InSc7N8 (space group P2/m, #10), at 12 GPa | DFT (PBE) | longest distance from Sc to its first shell of neighbours: 2.244 Å | change in volume: -5.361 %
ScBAs2 (space group Cm, #8), +1.5% biaxial strain in the (001) plane | DFT (PBE) | longest distance from Sc to its first shell of neighbours: 3.498 Å
AlSc3N4 (space group Cmmm, #65) | DFT (PBEsol) | longest distance from Sc to its first shell of neighbours: 2.246 Å
AlScN2 (space group C2/m, #12), +3% biaxial strain in the (001) plane | DFT (PBEsol) | longest distance from Sc to its first shell of neighbours: 2.257 Å | strain normal to the (001) plane: -1.781 %